With AMSET without the carriers' screening of phonons (r²SCAN's bands fitted to HSE06's, with spin-orbit coupling), we obtain for chalcopyrite LiInTe₂ a share of polar phonons in the pure crystal's scattering of electrons at 600 K of 95 %, a ratio of the best axis's peak power factor with electrons at 600 K by AMSET to the worst axis's at that doping of 6.6, a peak power factor with electrons at 600 K by AMSET along the best axis of 8.8 μW/(cm K²), a conductivity with 10¹⁹ electrons per cm³ at 600 K by AMSET of 43 S/cm and a mobility with 10¹⁹ electrons per cm³ at 600 K by AMSET of 27 cm²/(V s). With AMSET without the carriers' screening of phonons (r²SCAN's bands fitted to HSE06's, with spin-orbit coupling), we obtain for AgCd₂AlSe₂S₂ [No. 8] a share of polar phonons in the pure crystal's scattering of electrons at 600 K of 95 %, a ratio of the best axis's peak power factor with electrons at 600 K by AMSET to the worst axis's at that doping of 1.5, a peak power factor with electrons at 600 K by AMSET along the best axis of 4.2 μW/(cm K²), a conductivity with 10¹⁹ electrons per cm³ at 600 K by AMSET of 79 S/cm and a mobility with 10¹⁹ electrons per cm³ at 600 K by AMSET of 49 cm²/(V s). With AMSET without the carriers' screening of phonons (r²SCAN's bands fitted to HSE06's, with spin-orbit coupling), we obtain for Cd₂ZnTe₂S [No. 36] a share of polar phonons in the pure crystal's scattering of electrons at 600 K of 96 %, a ratio of the best axis's peak power factor with electrons at 600 K by AMSET to the worst axis's at that doping of 1.3, a peak power factor with electrons at 600 K by AMSET along the best axis of 5.5 μW/(cm K²), a conductivity with 10¹⁹ electrons per cm³ at 600 K by AMSET of 197 S/cm and a mobility with 10¹⁹ electrons per cm³ at 600 K by AMSET of 123 cm²/(V s). Calculations on MgCd4Se5 [I-4] with AMSET without the carriers' screening of phonons (r²SCAN's bands fitted to HSE06's, with spin-orbit coupling) yield a share of polar phonons in the pure crystal's scattering of electrons at 600 K of 96 %, a ratio of the best axis's peak power factor with electrons at 600 K by AMSET to the worst axis's at that doping of 1.0, a peak power factor with electrons at 600 K by AMSET along the best axis of 3.6 μW/(cm K²), a conductivity with 10¹⁹ electrons per cm³ at 600 K by AMSET of 137 S/cm and a mobility with 10¹⁹ electrons per cm³ at 600 K by AMSET of 86 cm²/(V s). Calculations on Sb₂SeS₂ [No. 166] with AMSET without the carriers' screening of phonons (r²SCAN's bands fitted to HSE06's, with spin-orbit coupling) yield a share of polar phonons in the pure crystal's scattering of electrons at 600 K of 93 %, a ratio of the best axis's peak power factor with electrons at 600 K by AMSET to the worst axis's at that doping of 40.1, a peak power factor with electrons at 600 K by AMSET along the best axis of 8.1 μW/(cm K²), a conductivity with 10¹⁹ electrons per cm³ at 600 K by AMSET of 78 S/cm and a mobility with 10¹⁹ electrons per cm³ at 600 K by AMSET of 49 cm²/(V s). Calculations on Cu₂AlBS₄ [No. 82] with AMSET without the carriers' screening of phonons (r²SCAN's bands fitted to HSE06's, with spin-orbit coupling) yield a share of polar phonons in the pure crystal's scattering of electrons at 600 K of 95 %, a ratio of the best axis's peak power factor with electrons at 600 K by AMSET to the worst axis's at that doping of 1.8, a peak power factor with electrons at 600 K by AMSET along the best axis of 20.0 μW/(cm K²), a conductivity with 10¹⁹ electrons per cm³ at 600 K by AMSET of 76 S/cm and a mobility with 10¹⁹ electrons per cm³ at 600 K by AMSET of 48 cm²/(V s). Calculations on LiAlTe2 [I-42d] with AMSET without the carriers' screening of phonons (r²SCAN's bands fitted to HSE06's, with spin-orbit coupling) yield a share of polar phonons in the pure crystal's scattering of electrons at 600 K of 95 %, a ratio of the best axis's peak power factor with electrons at 600 K by AMSET to the worst axis's at that doping of 1.1, a peak power factor with electrons at 600 K by AMSET along the best axis of 16.0 μW/(cm K²), a conductivity with 10¹⁹ electrons per cm³ at 600 K by AMSET of 43 S/cm and a mobility with 10¹⁹ electrons per cm³ at 600 K by AMSET of 27 cm²/(V s). With AMSET without the carriers' screening of phonons (r²SCAN's bands fitted to HSE06's, with spin-orbit coupling), we obtain for CsIn₅S₈ [No. 12] a share of polar phonons in the pure crystal's scattering of electrons at 600 K of 98 %, a ratio of the best axis's peak power factor with electrons at 600 K by AMSET to the worst axis's at that doping of 2.8, a peak power factor with electrons at 600 K by AMSET along the best axis of 5.3 μW/(cm K²), a conductivity with 10¹⁹ electrons per cm³ at 600 K by AMSET of 41 S/cm and a mobility with 10¹⁹ electrons per cm³ at 600 K by AMSET of 26 cm²/(V s). Calculations on ZnIn₂GeN₄ [No. 121] with AMSET without the carriers' screening of phonons (r²SCAN's bands fitted to HSE06's, with spin-orbit coupling) yield a share of polar phonons in the pure crystal's scattering of electrons at 600 K of 95 %, a ratio of the best axis's peak power factor with electrons at 600 K by AMSET to the worst axis's at that doping of 1.1, a peak power factor with electrons at 600 K by AMSET along the best axis of 4.8 μW/(cm K²), a conductivity with 10¹⁹ electrons per cm³ at 600 K by AMSET of 239 S/cm and a mobility with 10¹⁹ electrons per cm³ at 600 K by AMSET of 149 cm²/(V s). Calculations on Ba2GeP2 [P21/c] with AMSET without the carriers' screening of phonons (r²SCAN's bands fitted to HSE06's, with spin-orbit coupling) yield a share of polar phonons in the pure crystal's scattering of electrons at 600 K of 95 %, a ratio of the best axis's peak power factor with electrons at 600 K by AMSET to the worst axis's at that doping of 10.8, a peak power factor with electrons at 600 K by AMSET along the best axis of 15.8 μW/(cm K²), a conductivity with 10¹⁹ electrons per cm³ at 600 K by AMSET of 22 S/cm and a mobility with 10¹⁹ electrons per cm³ at 600 K by AMSET of 14 cm²/(V s). Calculations on chalcopyrite AgGaS₂ with AMSET without the carriers' screening of phonons (r²SCAN's bands fitted to HSE06's, with spin-orbit coupling) yield a share of polar phonons in the pure crystal's scattering of electrons at 600 K of 90 %, a ratio of the best axis's peak power factor with electrons at 600 K by AMSET to the worst axis's at that doping of 1.0, a peak power factor with electrons at 600 K by AMSET along the best axis of 4.5 μW/(cm K²), a conductivity with 10¹⁹ electrons per cm³ at 600 K by AMSET of 120 S/cm and a mobility with 10¹⁹ electrons per cm³ at 600 K by AMSET of 75 cm²/(V s). Calculations on CdSe [No. 154] with AMSET without the carriers' screening of phonons (r²SCAN's bands fitted to HSE06's, with spin-orbit coupling) yield a share of polar phonons in the pure crystal's scattering of electrons at 600 K of 98 %, a ratio of the best axis's peak power factor with electrons at 600 K by AMSET to the worst axis's at that doping of 1.0, a peak power factor with electrons at 600 K by AMSET along the best axis of 2.3 μW/(cm K²), a conductivity with 10¹⁹ electrons per cm³ at 600 K by AMSET of 121 S/cm and a mobility with 10¹⁹ electrons per cm³ at 600 K by AMSET of 76 cm²/(V s). With AMSET without the carriers' screening of phonons (r²SCAN's bands fitted to HSE06's, with spin-orbit coupling), we obtain for Cu₂HgSiTeS₃ [No. 8] a share of polar phonons in the pure crystal's scattering of electrons at 600 K of 93 %, a ratio of the best axis's peak power factor with electrons at 600 K by AMSET to the worst axis's at that doping of 2.9, a peak power factor with electrons at 600 K by AMSET along the best axis of 10.6 μW/(cm K²), a conductivity with 10¹⁹ electrons per cm³ at 600 K by AMSET of 92 S/cm and a mobility with 10¹⁹ electrons per cm³ at 600 K by AMSET of 57 cm²/(V s). With AMSET without the carriers' screening of phonons (r²SCAN's bands fitted to HSE06's, with spin-orbit coupling), we obtain for AgZnGaSe3 [Cm] a share of polar phonons in the pure crystal's scattering of electrons at 600 K of 95 %, a ratio of the best axis's peak power factor with electrons at 600 K by AMSET to the worst axis's at that doping of 1.4, a peak power factor with electrons at 600 K by AMSET along the best axis of 6.2 μW/(cm K²), a conductivity with 10¹⁹ electrons per cm³ at 600 K by AMSET of 232 S/cm and a mobility with 10¹⁹ electrons per cm³ at 600 K by AMSET of 145 cm²/(V s). With AMSET without the carriers' screening of phonons (r²SCAN's bands fitted to HSE06's, with spin-orbit coupling), we obtain for Ag₂Al₂Te₃Se [No. 5] a share of polar phonons in the pure crystal's scattering of electrons at 600 K of 94 %, a ratio of the best axis's peak power factor with electrons at 600 K by AMSET to the worst axis's at that doping of 1.1, a peak power factor with electrons at 600 K by AMSET along the best axis of 6.3 μW/(cm K²), a conductivity with 10¹⁹ electrons per cm³ at 600 K by AMSET of 202 S/cm and a mobility with 10¹⁹ electrons per cm³ at 600 K by AMSET of 126 cm²/(V s). With AMSET without the carriers' screening of phonons (r²SCAN's bands fitted to HSE06's, with spin-orbit coupling), we obtain for KLiZnO₂ [No. 12] a share of polar phonons in the pure crystal's scattering of electrons at 600 K of 99 %, a ratio of the best axis's peak power factor with electrons at 600 K by AMSET to the worst axis's at that doping of 1.3, a peak power factor with electrons at 600 K by AMSET along the best axis of 1.7 μW/(cm K²), a conductivity with 10¹⁹ electrons per cm³ at 600 K by AMSET of 15 S/cm and a mobility with 10¹⁹ electrons per cm³ at 600 K by AMSET of 9 cm²/(V s).